{"compound": "tetragonal NiMn₅S₈", "space_group": "I-4m2", "system": "substitutional copper impurity at the manganese site (4-fold site), 1 in 10", "method": "vdW-DF-cx", "density of states within about 0.4 eV of the Fermi energy [states/eV per atom]": 0.521, "DOS spin polarization near EF [%]": -33.69, "net magnetic moment of the simulation cell (spin only) [μ_B]": 15.55, "highest spin moment of any atom [μ_B]": 3.203}
{"compound": "monoclinic Cd₃SeTe₂", "space_group": "P2", "system": "neutral selenium-on-tellurium antisite (site 1 of 3), 24-atom cell, from the pure elements", "method": "DFT-HSE06", "defect formation energy [eV]": -0.27}
{"compound": "hexagonal PtCa₂Ge₃", "space_group": "P6/mmm", "system": "substitutional aluminum impurity at the germanium site, 1 in 12", "method": "DFT-r2SCAN", "density of states within about 0.4 eV of the Fermi energy [states/eV per atom]": 0.294}
{"compound": "monoclinic MoCaBa₂O₆", "space_group": "C2/m", "method": "DFT-PBEsol", "ΔHf [eV/atom]": -2.79}
{"compound": "Sr2ScNbO6", "space_group": "P21/c", "system": "(010) surface, 11.4 Å film", "method": "rev-vdW-DF2", "theoretical band-gap energy [eV]": 2.91}
{"compound": "trigonal Pd₂MnO₆", "space_group": "P-31m", "system": "neutral vacant palladium site, 27-atom cell", "method": "TASK", "net magnetic moment of the simulation cell (spin only) [μ_B]": 4.998, "highest spin moment of any atom [μ_B]": 2.803}
{"compound": "La2Ir3Ga", "space_group": "R-3m", "system": "Ni substituting for Ir, 1 in 12", "method": "DFT-r2SCAN", "density of states within about 0.4 eV of the Fermi energy [states/eV per atom]": 0.524}
{"compound": "hexagonal Rh₆BaGe₄", "space_group": "P-6m2", "method": "DFT-HSE06", "density of states within about 0.4 eV of the Fermi energy [states/eV per atom]": 0.291}
{"compound": "RbNaCdO2", "space_group": "C2/c", "system": "(001) surface, 7.2 Å film", "method": "HSE12s", "electron affinity χ [eV]": 1.81}
{"compound": "YSeF", "space_group": "P63/mmc", "system": "(11-20) surface, 7.9 Å film", "method": "rev-vdW-DF2", "ionization energy [eV]": 5.80}
{"compound": "orthorhombic CuZrGe", "space_group": "Pnma", "system": "substitutional scandium impurity at the zirconium site, 1 in 8", "method": "DFT (LDA)", "density of states within about 0.4 eV of the Fermi energy [states/eV per atom]": 0.453}
{"compound": "monoclinic Pt₂SSe₃", "space_group": "Cm", "system": "2D slab, 2 layers", "method": "BEEF-vdW", "remark": "doubtful", "electron affinity χ [eV]": 5.16}
{"compound": "Mg4IrPtIn2", "space_group": "P-6m2", "method": "PET-OMAD-S (machine-learned potential)", "ΔHf [eV/atom]": -0.43}
{"compound": "Y3Se2", "space_group": "R-3m", "system": "(11-20) surface, 7.8 Å film", "method": "DFT-PBEsol", "work function Φ [eV]": 3.02}
{"compound": "Cs2NaLiGe2F12", "space_group": "C2", "method": "rSCAN", "theoretical band-gap energy [eV]": 6.97}
{"compound": "Sr5CaO6", "space_group": "C2/m", "system": "(010) surface, 5.4 Å film", "method": "DFT-HSE06", "electron affinity χ [eV]": 1.34}
{"compound": "monoclinic GaIn₆Sb₇", "space_group": "C2/m", "method": "HISS", "density of states within about 0.4 eV of the Fermi energy [states/eV per atom]": 0.496}
{"compound": "orthorhombic Al₃PAs₂", "space_group": "Cmc2₁", "system": "(0 1 0) surface, 10.3 Å film", "method": "HSE12", "theoretical band-gap energy [eV]": 2.54}
{"compound": "Nb4W5Mo", "space_group": "P4/mmm", "system": "(110) surface, 9.0 Å film", "method": "r2SCAN+SOC", "remark": "doubtful", "density of states within about 0.2 eV of the Fermi energy [states/eV per atom]": 0.713}
{"compound": "trigonal TlMg₂", "space_group": "P31m", "system": "neutral vacant thallium site (site 2 of 2), 54-atom cell, Mg-rich", "method": "DFT-PBEsol", "remark": "doubtful", "defect formation energy [eV]": 0.84}
{"compound": "Cd₂Pr", "system": "slab cut parallel to the (10-10) plane, about 9 Å thick", "method": "PBEsol+U+SOC", "net spin moment [μB per atom]": 0.84}
{"compound": "orthorhombic AuNa₂Sb", "space_group": "Cmcm", "method": "DFT-HSE06", "theoretical max. energy gap near EF [eV]": 0.659, "theoretical electronic gap between occupied and empty levels [eV]": 0.659}
{"compound": "cubic V₄MgS₈", "space_group": "F-43m", "system": "(0 0 1) surface, 14.6 Å film", "method": "HLE16", "ionization energy [eV]": 7.42}
{"compound": "cubic Fe₁₂NbTa₃", "space_group": "Im-3m", "method": "DFT-PBEsol", "net spin moment [μB per atom]": 0.71}
{"compound": "monoclinic In₅AlCo₈Mn₂", "space_group": "P2/m", "method": "DFT-r2SCAN", "net spin moment [μB per atom]": 0.89}
{"compound": "Pt₃CoFe₂", "system": "slab cut parallel to the (010) plane, about 11 Å thick ({110} on the underlying tetragonal axes)", "method": "DFT-HSE06", "theoretical band-gap energy [eV]": 0.00}
{"compound": "triclinic La₅B₂N₄O₂", "space_group": "P-1", "method": "r2SCAN+D3(BJ)", "density of states within about 0.4 eV of the Fermi energy [states/eV per atom]": 0.241}
{"compound": "tetragonal CuNa₂CsO₂", "space_group": "I4/mmm", "system": "neutral vacant cesium site, 30-atom cell", "method": "r2SCAN+D4", "net magnetic moment of the simulation cell (spin only) [μ_B]": 1, "highest spin moment of any atom [μ_B]": 0.102}
{"compound": "monoclinic Ru₂USi₂", "space_group": "C2/m", "system": "substitutional yttrium impurity at the uranium site, 1 in 6", "method": "DFT-HSE06", "density of states within about 0.4 eV of the Fermi energy [states/eV per atom]": 0.363, "DOS spin polarization near EF [%]": 3.01, "net magnetic moment of the simulation cell (spin only) [μ_B]": 2.57, "highest spin moment of any atom [μ_B]": 2.077}
{"compound": "Li2S", "space_group": "Pnma", "system": "(010) surface, 9.4 Å film", "method": "HISS", "theoretical lowest direct bandgap [eV]": 4.475}
{"compound": "orthorhombic ZnTeMoO₆", "space_group": "P2₁2₁2", "system": "2D slab, 1 layer", "method": "r2SCAN+rVV10", "cleavage energy [J m-2]": 0.53}
{"compound": "tetragonal Al₅Ni₄Ru", "space_group": "P4/mmm", "system": "(1 1 0) surface, 8.2 Å film", "method": "DFT-HSE06", "remark": "doubtful: it includes the strain energy of another functional's geometry", "surface formation energy [J m-2]": 1.89}